DFT results

Calculations on m-phase Hf0.5Zr0.5O2 with P21/c symmetry (film constrained in plane to the (101) net of the polar phase, biaxially strained by -3%, own lowest-energy orientation, alloy modeled by one Hf16Zr16O64 SQS) with r2SCAN meta-GGA (remark: not checked against measurements; the monoclinic phase is strongly distorted) yield a mean static relative permittivity at constant strain of 25.5, a static permittivity normal to the film (at fixed strain, with its long axis at about 45° to the film's normal, its twofold axis in the film's plane and the normal within its acute angle) of 20.9, an average high-frequency dielectric constant ε_∞ of 4.70, a smallest eigenvalue of the static ε_r tensor at zero strain change of 16.7, an intermediate principal static dielectric constant at constant strain of 22.1 and a largest principal static dielectric constant at fixed strain of 37.6.
With r²SCAN+rVV10, we obtain for Hf0.5Zr0.5O2:Gd,Ga (P21/c monoclinic), Gd on 3.12% and Ga on 3.12% of cation sites, compensating vacancies on 1.56% of O sites (zero stress, one Hf15Zr15GdGaO63 special quasirandom structure (SQS)) a mean static relative permittivity at constant strain of 18.6, a smallest eigenvalue of the static ε_r tensor at zero strain change of 15.9, an intermediate principal static dielectric constant at constant strain of 19.5 and a largest principal static dielectric constant at fixed strain of 20.5.
Calculations on tetragonal (P42/nmc) ZrO2 with Er on 6.25% of the cation sites and compensating vacancies on 1.56% of the O sites (clamped to the polar phase's (001) plane at -2% biaxial strain, in its own lowest orientation, one quasi-random Zr30Er2O63 cell) with DFT (PBEsol) (remark: the same calculation in r2SCAN+rVV10 missed its lab check) yield a mean static relative permittivity at constant strain of 37.0, a static ε_zz at fixed strain, z along the film normal and the fourfold axis normal to z of 46.2, a smallest eigenvalue of the static ε_r tensor at zero strain change of 22.3, an intermediate principal static dielectric constant at constant strain of 41.5 and a largest principal static dielectric constant at fixed strain of 47.3.
Calculations on HfO2 (Pca2₁) (film orientation (101), biaxial strain ε = -1%) with DFT-LDA (remark: not checked against measurements) yield a mean static relative permittivity at constant strain of 20.5, an ε_zz^S (static, z along the film normal) of 20.1, an average high-frequency dielectric constant ε_∞ of 5.17, a static dielectric tensor component ε_11 at fixed strain, with 1 along the long axis a of 18.7, a clamped static relative permittivity along b of 22.3 and a static dielectric tensor component ε_33 at fixed strain, with 3 along the polar axis c of 20.6.
With DFT-LDA, we obtain for the anatase polymorph of TiO2 with 2 O-site vacancies and substitution of 2 Ti by Zn per 8 formula units (lowest-energy configuration found, relaxed to zero stress, space group P21, parent anatase axes with a ≤ b, single domain at 0 K and constant strain) (remark: the same calculation in r2SCAN+rVV10 missed its lab check; the anatase cell is probably only metastable; the anatase cell is partly reconstructed) an orientationally averaged static dielectric constant of 24.9, a static dielectric constant along a of 16.1, a static permittivity ε_b of 33.1 and a static relative permittivity along the c axis of 25.3.
Calculations on P21/c HfO2 with 6.25% of the cations replaced by Ca, charge-balanced by O vacancies at 3.12% site concentration (film constrained in plane to the (001) net of the polar phase, biaxially strained by -2%, own lowest-energy orientation, alloy modeled by one Hf30Ca2O62 SQS) with r2SCAN meta-GGA (remark: not checked against measurements) yield a mean static relative permittivity at constant strain of 16.5, a clamped static out-of-plane κ for the long axis along the film normal and the 2-fold axis in the film plane of 14.7, an average high-frequency dielectric constant ε_∞ of 4.46, a smallest eigenvalue of the static ε_r tensor at zero strain change of 14.3, an intermediate principal static dielectric constant at constant strain of 17.3 and a largest principal static dielectric constant at fixed strain of 17.9.
Calculations on polar o-Hf0.5Zr0.5O2 with 3.12% of the cations replaced by Mg and 1.56% of the O sites left vacant as compensation ((001) film, biaxial strain ε = +3%, one quasi-random cation arrangement in a Zr16Hf15MgO63 cell) with DFT (PBEsol) (remark: not checked against measurements) yield a mean static relative permittivity at constant strain of 28.5, an ε_zz^S (static, z along the film normal) of 29.1, an average high-frequency dielectric constant ε_∞ of 5.22, a static dielectric tensor component ε_11 at fixed strain, with 1 along the long axis a of 22.6, a clamped static relative permittivity along b of 33.7 and a static dielectric tensor component ε_33 at fixed strain, with 3 along the polar axis c of 29.1.
Calculations on P21/c Hf0.5Zr0.5O2 with 3.12% of the cations replaced by Ba, charge-balanced by O vacancies at 1.56% site concentration (film constrained in plane to the (111) net of the polar phase, biaxially strained by +3%, own lowest-energy orientation, alloy modeled by one Zr16Hf15BaO63 SQS) with DFT (PBEsol) (remark: not checked against measurements) yield a mean static relative permittivity at constant strain of 21.1, a clamped out-of-plane static dielectric constant, long axis tilted ~55° and 2-fold axis ~55° from the film normal, the normal lying within the obtuse angle of 21.6, an average high-frequency dielectric constant ε_∞ of 5.25, a smallest eigenvalue of the static ε_r tensor at zero strain change of 17.2, an intermediate principal static dielectric constant at constant strain of 22.2 and a largest principal static dielectric constant at fixed strain of 23.9.
Calculations on polar orthorhombic (Pca21) HfO2 with La on 6.25% of the cation sites and compensating vacancies on 1.56% of the O sites ((111) film at 0% biaxial strain, one quasi-random Hf30La2O63 cell) with DFT (PBEsol) (remark: not checked against measurements) yield a mean static relative permittivity at constant strain of 23.4, an ε_zz^S (static, z along the film normal) of 23.5, an average high-frequency dielectric constant ε_∞ of 5.11, a static dielectric tensor component ε_11 at fixed strain, with 1 along the long axis a of 20.9, a clamped static relative permittivity along b of 25.1 and a static dielectric tensor component ε_33 at fixed strain, with 3 along the polar axis c of 24.1.
Calculations on anatase TiO2 with 1 Nd for Ti and 1 F for O in 8 formula units (lowest arrangement found, stress-free, space group Cm, the ideal anatase cell's axes a ≤ b, single domain at 0 K and fixed strain) with r²SCAN+rVV10 with PBEsol's Born charges and ε∞ (remark: this method missed its lab check; a very soft mode makes the permittivity uncertain along one axis; functionals disagree over twofold along one direction; the cell is polar, so this may be a frozen ferroelectric's response; its symmetry isn't settled) yield an orientationally averaged static dielectric constant of 84.4, a static dielectric constant along a of 34.9, a static permittivity ε_b of 193 and a static relative permittivity along the c axis of 25.3.
Calculations on monoclinic P21/c HfO2 doped with 6.25% Si on the cation sites (film constrained in plane to the (001) net of the polar phase, biaxially strained by -3%, own lowest-energy orientation, alloy modeled by one Hf30Si2O64 SQS) with DFT (PBEsol) (remark: not checked against measurements) yield a mean static relative permittivity at constant strain of 17.9, a clamped static out-of-plane κ for the long axis along the film normal and the 2-fold axis in the film plane of 15.4, an average high-frequency dielectric constant ε_∞ of 4.94, a smallest eigenvalue of the static ε_r tensor at zero strain change of 15.1, an intermediate principal static dielectric constant at constant strain of 18.8 and a largest principal static dielectric constant at fixed strain of 19.9.
With r²SCAN+rVV10 with PBEsol's Born charges and ε∞, we obtain for perovskite BaSnO3 ((001) film at +3% biaxial strain, space group Fmmm, pseudocubic axes a ≤ b, single domain at 0 K and fixed strain) (remark: not checked against measurements; its symmetry isn't settled) an orientationally averaged static dielectric constant of 23.8, a through-thickness static relative permittivity of 17.1, a static dielectric constant along a of 27.1, a static permittivity ε_b of 27.1 and a static relative permittivity along the c axis of 17.1.
With DFT (PBEsol), we obtain for monoclinic (P21/c) Hf0.5Zr0.5O2 with Ca on 3.12% of the cation sites and compensating vacancies on 1.56% of the O sites (clamped to the polar phase's (111) plane at +2% biaxial strain, in its own lowest orientation, one quasi-random Zr16Hf15CaO63 cell) (remark: not checked against measurements) a mean static relative permittivity at constant strain of 20.4, a clamped out-of-plane static dielectric constant, long axis tilted ~55° and 2-fold axis ~55° from the film normal, the normal lying within the obtuse angle of 21.3, an average high-frequency dielectric constant ε_∞ of 5.23, a smallest eigenvalue of the static ε_r tensor at zero strain change of 17.1, an intermediate principal static dielectric constant at constant strain of 21.8 and a largest principal static dielectric constant at fixed strain of 22.4.
With r2SCAN meta-GGA, we obtain for the tetragonal polymorph of Hf0.5Zr0.5O2 (P42/nmc) with 6.25% of its cation sites taken by Y and 6.25% by Ta (film constrained in plane to the (001) net of the polar phase, biaxially strained by -2%, own lowest-energy orientation, alloy modeled by one Hf14Zr14Y2Ta2O64 SQS) (remark: the same calculation in r2SCAN+rVV10 missed its lab check; the tetragonal cell is distorted, and is tetragonal only on average; functionals disagree widely) a mean static relative permittivity at constant strain of 28.7, an out-of-plane static dielectric constant at fixed strain, with the fourfold axis along the film normal of 18.6, a smallest eigenvalue of the static ε_r tensor at zero strain change of 18.6, an intermediate principal static dielectric constant at constant strain of 31.8 and a largest principal static dielectric constant at fixed strain of 35.6.
Calculations on HfO2:(La,Nb) in the polar Pca2₁ phase, on 6.25% and 6.25% of cation sites respectively (zero stress, one Hf28La2Nb2O64 special quasirandom structure (SQS)) with DFT-LDA yield a mean static relative permittivity at constant strain of 23.3, a static dielectric tensor component ε_11 at fixed strain, with 1 along the long axis a of 20.8, a clamped static relative permittivity along b of 26.0 and a static dielectric tensor component ε_33 at fixed strain, with 3 along the polar axis c of 23.3.
With DFT-LDA, we obtain for monoclinic (P21/c) Hf0.5Zr0.5O2 with Ti on 3.12% of the cation sites (stress-free, one quasi-random Zr16Hf15TiO64 cell) a mean static relative permittivity at constant strain of 19.0, a smallest eigenvalue of the static ε_r tensor at zero strain change of 15.3, an intermediate principal static dielectric constant at constant strain of 19.8 and a largest principal static dielectric constant at fixed strain of 21.9.
Calculations on a superlattice of alternating rutile TiO2 and SiO2 layers in the (101) orientation (cation planes per layer: 2/2, stress-free, SG P21/c, axes: ideal rutile, single domain, const. strain, T = 0 K) with DFT (PBEsol) (remark: the same calculation in r2SCAN+rVV10 missed its lab check; undoped rutile TiO2 comes out much too soft) yield an orientationally averaged static dielectric constant of 30.0, an out-of-plane ε_s of 24.0, a static dielectric constant along a of 28.4, a static permittivity ε_b of 40.0 and a static relative permittivity along the c axis of 21.8.
Calculations on polar orthorhombic (Pca21) Hf0.25Zr0.75O2 with Ca on 3.12% of the cation sites and compensating vacancies on 1.56% of the O sites (stress-free, one quasi-random Zr24Hf7CaO63 cell) with HSE06 hybrid DFT yield a mean static relative permittivity at constant strain of 23.9, a static dielectric tensor component ε_11 at fixed strain, with 1 along the long axis a of 20.4, a clamped static relative permittivity along b of 25.2 and a static dielectric tensor component ε_33 at fixed strain, with 3 along the polar axis c of 26.1.
Calculations on the tetragonal (P42/nmc) phase of HfO2 doped with Er on 6.25% of cation sites, with 1.56% of the O sites vacant for charge compensation (zero stress, one Hf30Er2O63 special quasirandom structure (SQS)) with r²SCAN+rVV10 (remark: this method missed its lab check; linear only in small fields; functionals disagree widely) yield a mean static relative permittivity at constant strain of 57.3, a smallest eigenvalue of the static ε_r tensor at zero strain change of 19.8, an intermediate principal static dielectric constant at constant strain of 73.6 and a largest principal static dielectric constant at fixed strain of 78.5.
Calculations on the 4-formula-unit SrTiO3 perovskite supercell with 1 La substituted for Sr and 1 Al for Ti (lowest arrangement found, (001) film clamped to the lattice of SrRuO3, space group P1, pseudocubic axes a ≤ b, single domain at 0 K and fixed strain) with DFT (PBEsol) (remark: the same calculation in r2SCAN+rVV10 missed its lab check; a very soft mode makes the permittivity uncertain normal to the film; for one orientation of the dopants; the cell is polar, so this may be a frozen ferroelectric's response; omits the quantum motion that keeps real SrTiO3 non-polar) yield an orientationally averaged static dielectric constant of 280, a through-thickness static relative permittivity of 63.5, a static dielectric constant along a of 163, a static permittivity ε_b of 610 and a static relative permittivity along the c axis of 63.4.
With r2SCAN meta-GGA, we obtain for the ferroelectric orthorhombic phase of HfO2 with 12.5% Si on cation sites, the dopants filling neighbouring cation layers perpendicular to [100] one after another (Hf28Si4O64 supercell, cell shape and volume relaxed to zero stress) a mean static relative permittivity at constant strain of 22.6, a static dielectric tensor component ε_11 at fixed strain, with 1 along the long axis a of 18.5, a clamped static relative permittivity along b of 23.9 and a static dielectric tensor component ε_33 at fixed strain, with 3 along the polar axis c of 25.5.
With r2SCAN meta-GGA, we obtain for monoclinic (P21/c) ZrO2 with Co on 9.38% of the cation sites and compensating vacancies on 4.69% of the O sites (stress-free, one quasi-random Zr29Co3O61 cell) a mean static relative permittivity at constant strain of 19.1, a smallest eigenvalue of the static ε_r tensor at zero strain change of 16.7, an intermediate principal static dielectric constant at constant strain of 20.0 and a largest principal static dielectric constant at fixed strain of 20.7.
Calculations on ZrO2:(Lu,Nb) in the polar Pca2₁ phase, on 6.25% and 6.25% of cation sites respectively (zero stress, one Zr28Lu2Nb2O64 special quasirandom structure (SQS)) with r²SCAN+rVV10 yield a mean static relative permittivity at constant strain of 25.7, a static dielectric tensor component ε_11 at fixed strain, with 1 along the long axis a of 21.9, a clamped static relative permittivity along b of 27.7 and a static dielectric tensor component ε_33 at fixed strain, with 3 along the polar axis c of 27.3.
Calculations on Zr-substituted perovskite SrTiO3 (1 Zr on Ti sites per 4 formula units) ((001)-oriented film under +2% epitaxial strain, P1 symmetry, pseudocubic axes a ≤ b, monodomain at 0 K and fixed strain) with DFT-LDA (remark: the same calculation in r2SCAN+rVV10 missed its lab check; for one orientation of the dopants; the cell is polar, so this may be a frozen ferroelectric's response; omits the quantum motion that keeps real SrTiO3 non-polar) yield an orientationally averaged static dielectric constant of 67.5, a through-thickness static relative permittivity of 85.7, a static dielectric constant along a of 56.0, a static permittivity ε_b of 61.0 and a static relative permittivity along the c axis of 85.7.